Calculations on a Hf atom (bonded to 5 O at 1.95 to 2.12 Å; 2.1 Å from the defect's centre; 1.7 Å into the monoclinic HfO2 from the interface) at an O vacancy (charge +2; 3.5 Å into the monoclinic HfO2 from the interface) in a stack of HfO₂ (monoclinic, (001) orientation) on SiO₂ (amorphous) with HSE06 ΔSCF (remark: atoms' shifts narrowly missed their lab check; one small model of the interface; atoms move off their sites; the defect has rebonded away from its first site; the frozen core made Hf's shifts 21% too large in test molecules) yield an E_B(Hf 4f, with defect) − E_B(Hf 4f, same atom without defect) of 1.51 eV.